Simulation summary

Calculations on Li3CuNi4O8 (C2/m, no. 12) with PBE+U yield a volume per atom of 8.9 Å3/atom.